Simulation summary

| compound | symmetry | method | calculated density [g/cm3] | ⟨dNN⟩ [angstrom] | cell length a [angstrom] | c [angstrom] | Sn-site bond length averaged over the 5 nearest neighbours [angstrom] |
|---|---|---|---|---|---|---|---|
| PSbSnZn2 | P4mm | PBE | 5.299 | 2.723 | 4.093 | 7.526 | 3.063 |